Simulation summary

We ran revPBE on AuPt₃ (Pm3̄m, no. 221) and found that its electronic DOS in a window of about ±0.2 eV centered on the Fermi energy is 1.019 states/eV per atom and its ⟨v_F⟩ is 4.118 10⁵ m/s.
When GeNiPd (Pmn2₁, no. 31) is calculated with optB88-vdW, the electronic DOS in a window of about ±0.4 eV centered on the Fermi energy is 0.413 states/eV per atom.
When MoNbSe₈W₂ (Imm2, no. 44) (biaxially strained by +0.75% in the (010) plane) is calculated with PBE+D3(BJ), the unit-cell parameter a is 3.341 angstrom, the lattice parameter b is 25.16 angstrom, the cell length c is 5.791 angstrom, the crystal density is 8.105 g/cm³, the avg. NN distance r_NN is 2.546 angstrom and the shortest Se–neighbor distance in the first coordination shell is 2.541 angstrom.
In experiments on SiC (F-43m), the smallest direct gap is 6.0 eV (3C, 298 K). We ran HSE06 on zincblende silicon carbide and found that its calculated minimum direct band gap is 5.751 eV.